Calculated properties

r²SCAN+rVV10 with HSE06 band edges predicts that a WS2/ZrSe3 van der Waals heterostructure (remark: this method failed a lab check: barrier for holes) has a valence band offset Ev(ZrSe3) − Ev(WS2) of 0.0278 eV.

r2SCAN gives the (51-1) face of eta2-AlCu a specific surface energy of 1.44 J m-2.

r²SCAN+rVV10 gives P63/mmc BaNiO3(10-10) on Fm-3m CaO(100), fit 2 an interface separation energy of 0.544 J m-2, a minimum distance across the interface d_min of 2.68 Å and an interfacial dipole shift of -0.825 eV.

r²SCAN+rVV10 predicts that a Mo0.75W0.25Se2/MoS2 van der Waals heterostructure has an interlayer binding energy per unit area of 17.5 meV Å⁻², an interlayer distance of 3.48 Å and a dipole-induced potential step at the interface of -0.0425 eV.

r²SCAN+rVV10 predicts that Pm-3m LaPd3(100) on Fm-3m TiN(100) has an interface separation energy of 2.66 J m-2, a minimum distance across the interface d_min of 2.16 Å and a ΔΦ (LaPd3 relative to TiN) of 2.07 eV.

r²SCAN+rVV10 predicts that YSi2(10-10) [P6/mmm] on a K2Te(110) [Fm-3m] substrate (remark: this method failed a lab check: work of separation) has an interface separation energy of 0.465 J m-2.

r²SCAN+rVV10 gives Im-3m Na(110) on P63/mcm Hf5Al3N(10-10) an interface separation energy of 1.32 J m-2, a minimum distance across the interface d_min of 3.09 Å and a ΔΦ (Na relative to Hf5Al3N) of -1.70 eV.

r²SCAN+rVV10 with HSE06 band edges predicts that the Zn(10-10)/ZrS2 monolayer contact (remark: this method failed a lab check: a barrier's change between two contacts, against spectra) has a Schottky barrier height for electrons of 0.313 eV and a Schottky barrier height for holes of 1.67 eV.

In the lab, the interface of Si with ZnTe shows a valence band offset of 0.85 eV (Si's edge is the higher, amorphous Si on cleaved ZnTe, photoemission) and a conduction band offset of 0.3 eV (in size, amorphous Si on cleaved ZnTe, photoemission). r²SCAN+rVV10 with HSE06 band edges predicts that a ZnTe(110) [F-43m]/Si(110) [Fd-3m] junction, fit 2 has a valence band offset Ev(ZnTe) − Ev(Si) of -0.504 eV and a conduction band offset Ec(ZnTe) − Ec(Si) of 0.414 eV.

r²SCAN+rVV10 gives Ni3B(010) [Pnma] on a W(111) [Im-3m] substrate an interface separation energy of 5.74 J m-2, a minimum distance across the interface d_min of 2.33 Å and a ΔΦ (Ni3B relative to W) of 0.114 eV.

r²SCAN+rVV10 gives CdZnTe2(100) [P-4m2] [zincblende (110)] on a HfSe2(0001) [P-3m1] substrate an interface separation energy of 0.193 J m-2, a minimum distance across the interface d_min of 3.51 Å and an interfacial dipole shift of -0.0462 eV.

r²SCAN+rVV10 gives Pm-3m K3AuO(110) on I-42d CuInSe2(101) an interface separation energy of 0.376 J m-2, a minimum distance across the interface d_min of 3.24 Å and an interfacial dipole shift of -2.82 eV.

r²SCAN+rVV10 gives NdTe(100) [Fm-3m] on a Bi2Te2Se(0001) [R-3m] substrate a minimum distance across the interface d_min of 3.22 Å and an interfacial dipole shift of -0.655 eV.

r2SCAN gives Mg on CdSe(10-10) an areal energy density of the interface of -1.18 J m-2.

r²SCAN+rVV10 with HSE06 band edges predicts that a MnTe(0001) [P6_3/mmc]/Sb2Te3(0001) [R-3m] junction has a valence band offset Ev(MnTe) − Ev(Sb2Te3) of -0.750 eV and a conduction band offset Ec(MnTe) − Ec(Sb2Te3) of 0.104 eV.

r²SCAN+rVV10 gives CoSi(111) [P2_13] on a Ge2As2Te5(0001) [P-3m1] substrate (remark: this method failed a lab check: work of separation) an interface separation energy of 1.47 J m-2.

r²SCAN+rVV10 with HSE06 band edges gives a CaWO4(001) [I4_1/a]/Li3P(0001) [P6_3/mmc] junction a valence band offset Ev(CaWO4) − Ev(Li3P) of -4.69 eV and a conduction band offset Ec(CaWO4) − Ec(Li3P) of -0.399 eV.

r²SCAN+rVV10 with HSE06 band edges predicts that Ta2C(0001) [P-3m1] on a BaMg2Sb2(0001) [P-3m1] substrate (remark: this method failed a lab check: a barrier's change between two metals on one substrate) has a Schottky barrier height for electrons of 0.132 eV and a Schottky barrier height for holes of 1.03 eV.

r²SCAN+rVV10 gives Al5C3N(0001) [P6_3/mmc] on a ThO2(111) [Fm-3m] substrate an interface separation energy of 0.815 J m-2, a minimum distance across the interface d_min of 1.94 Å and an interfacial dipole shift of 0.878 eV.

r²SCAN+rVV10 with HSE06 band edges predicts that LaSe(100) [Fm-3m] on a HgCdO2(11-1) [C2/m] substrate (remark: this method failed a lab check: a barrier's change between two metals on one substrate) has a Schottky barrier height for electrons of -0.186 eV and a Schottky barrier height for holes of 2.04 eV.

r²SCAN+rVV10 gives BaTiO3(110) [P4mm] on a RuSi(110) [P2_13] substrate an interface separation energy of 1.69 J m-2, a minimum distance across the interface d_min of 1.66 Å and an interfacial dipole shift of -1.46 eV.

r²SCAN+rVV10 with HSE06 band edges gives the 1T-TaS2/phosphorene monolayer contact (remark: this method failed a lab check: a barrier's change between two contacts, against spectra) a Schottky barrier height for electrons of 1.17 eV and a Schottky barrier height for holes of 0.343 eV.

r2SCAN gives orthorhombic Fe5Ni (Cmmm, no. 65) a maximum atomic magnetic moment μ_max of 3.03 Bohr magnetons, a μ_0M_s of 2.44 T, a Fermi-level spin polarization magnitude of 48 % and a min(E_non-FM) − EFM of 101 meV per magnetic atom.

r²SCAN+rVV10 gives Ba2ZrS4(110) [I4/mmm] on a Cs2Se3(110) [Cmc2_1] substrate an interface separation energy of 0.369 J m-2, a minimum distance across the interface d_min of 2.97 Å and an interfacial dipole shift of 0.953 eV.

r²SCAN+rVV10 gives BaTiF6(11-20) [R-3m] on a BeO(11-20) [P6_3mc] substrate an interface separation energy of 0.363 J m-2, a minimum distance across the interface d_min of 1.73 Å and an interfacial dipole shift of -0.702 eV.

r²SCAN+rVV10 predicts that CrPSe3 (2L) (remark: this method failed a lab check: work of separation) has a separation work of 0.308 J m-2.

r²SCAN+rVV10 predicts that TmAu(110) [Pm-3m] on an As2Se3(010) [P2_1/c] substrate, fit 2 (remark: this method failed a lab check: work of separation) has an interface separation energy of 1.75 J m-2.

r²SCAN with HSE06 band edges gives Ca on ZnTe(001) (remark: this method failed a lab check: a barrier's change between two contacts on one III–V crystal; this method failed a lab check: a barrier's change between two nitrides or other such compounds on Si or Ge) a Schottky barrier height for electrons of 0.444 eV and a Schottky barrier height for holes of 1.52 eV.

r²SCAN+rVV10 gives Ba2In2O5(100) [Ima2] on a CdSiAs2(101) [I-42d] substrate an interface separation energy of 1.66 J m-2, a minimum distance across the interface d_min of 1.60 Å and an interfacial dipole shift of 0.563 eV.

r²SCAN+rVV10 predicts that Nb(100) [Im-3m] on a NaMgF3(101) [Pnma] substrate (remark: this method failed a lab check: work of separation) has an interface separation energy of 0.871 J m-2.

r²SCAN+rVV10 predicts that HoAuSn(110) [F-43m] on an AlTaO4(010) [Pbcn] substrate has an interface separation energy of 1.37 J m-2, a minimum distance across the interface d_min of 2.25 Å and an interfacial dipole shift of 0.559 eV.

r²SCAN+rVV10 with HSE06 band edges gives an AgGaTe2(101) [I-42d]/Si(100) [Fd-3m] junction, fit 2 a valence band offset Ev(AgGaTe2) − Ev(Si) of -0.149 eV and a conduction band offset Ec(AgGaTe2) − Ec(Si) of -0.206 eV.